Computed values

Within DFT (PBEsol), a neutral vacancy on the vanadium sublattice (v_V) in TaNb4VC3 [P1, triclinic] (supercell size: 36 atoms, reference: pure elements) is found to have a formation enthalpy of 4.69 eV. Within hybrid DFT (HSE06), a neutral vacancy on the Ir sublattice (VIr) in IrAg2Zn5 [C2/m, monoclinic] (supercell size: 32 atoms, reference: pure elements) (remark: doubtful: it includes the strain energy of another functional's geometry) is found to have a formation enthalpy of 1.21 eV. A neutral vacancy on the Na sublattice (VNa) in NaAgO [Cmme, orthorhombic] (supercell size: 24 atoms, reference: pure elements) was studied in MACE-MPA-0 (machine-learned potential), where its formation enthalpy equals 1.91 eV. Within DFT (PBEsol), a neutral vacancy on the Si sublattice (VSi) (site 2 of 4) in Sn3Si4 [C2/m, monoclinic] (42-atom simulation cell, Sn-rich chemical potentials) is found to have a formation enthalpy of 1.71 eV. Within hybrid DFT (HSE06), the neutral N interstitial (N_i) in ordered Ba0.5Sr0.5 [P63/mmc, hexagonal] (36-atom simulation cell, Ba-rich chemical potentials) (remark: doubtful: it includes the strain energy of another functional's geometry) is found to have a formation enthalpy of -1.00 eV. A neutral Cu-on-Pd antisite defect (CuPd) (site 2 of 2) in Pd3Cu3Sn2 [Pmm2, orthorhombic] (supercell size: 32 atoms, reference: pure elements) was studied in r²SCAN+SOC (remark: doubtful: it includes the strain energy of another functional's geometry), where its formation enthalpy equals 0.67 eV. A neutral Au-on-Pt antisite defect (AuPt) in Ca2PtAu [Fm-3m, cubic] (supercell size: 32 atoms, reference: pure elements) was studied in DFT (r2SCAN), where its formation enthalpy equals 0.35 eV. A neutral vacancy on the N sublattice (VN) in ordered Hf0.5Zr0.5N [P-6m2, hexagonal] (supercell size: 48 atoms, reference: pure elements) was studied in DFT (PBEsol), where its formation enthalpy equals 3.54 eV.